DFT results

Formula; Symmetry; Functional; Net moment [μB/atom]
K₂ZnS₂; Ibam, No. 72; r²SCAN+rVV10; 0.00
Mg2Mn(PO4)2; P21/c; r²SCAN+U; 0.00
Li₇NbO₆; R3, No. 146; r²SCAN+rVV10; 0.00
ordered Sn₀.₉₃₇₅Si₀.₀₆₂₅H₄; P1, No. 1; rev-vdW-DF2; 0.00
Cu3Au4; I4/mmm; r2SCAN meta-GGA; 0.00
Ca₂NiScPO₃; P4/nmm, No. 129; r2SCAN meta-GGA; 0.00
TiFeAl; Amm2, No. 38; r2SCAN meta-GGA; 0.36
BiSb₃Te₆; R3m, No. 160; HSE06+D3; 0.00
SrMgZr₇O₁₆; P1, No. 1; r²SCAN0; 0.00
Cr₂NbO₆; P4₂/mnm, No. 136; r²SCAN+U; 0.56
Hf₄Zr₃N₈; C2/m, No. 12; r2SCAN meta-GGA; 0.00
LaSn₅; Immm, No. 71; r²SCAN+rVV10; 0.00